First-principles data

[HSE06] O at an interstitial site in amorphous In-Ga oxide (In:Ga = 3:1 at. ratio), mean over 3 sites with 2 In + 1 Ga around the defect's anion (remark: a learned potential made the glass; not checked against measurements; it may sooner change its charge at some sites; a lower hop is often missed): lowest single-hop barrier (charge -2, the spare oxide ion moves on) = 1.02 eV
[HSE06] hydrogen interstitial in melt-quenched amorphous InGaZnO4 (270 K/ps), avg. of 7 sites, 2 In + 1 Zn around the O of the OH group (remark: a learned potential made the glass; not checked against measurements): smallest single-jump barrier for the proton to move to another O, charge +1 = 0.72 eV
[HISS] substitutional Cl on the O site in amorphous In-Ga-O (In:Ga = 1:2), averaged across sites (remark: a learned potential made the glass; not checked against measurements; a lower hop is often missed; one hop doesn't show how mobile it is): lowest barrier to a single site-to-site hop of Cl, q = +1 = 2.14 eV
[DD-PBE0] substitutional F on the O site in amorphous Ga-Zn-O (Ga:Zn = 1:2), averaged across sites (remark: a learned potential made the glass; not checked against measurements; a lower hop is often missed; one hop doesn't show how mobile it is; the sites that gave a value needn't be typical): lowest barrier to a single site-to-site hop of F, q = +1 = 1.77 eV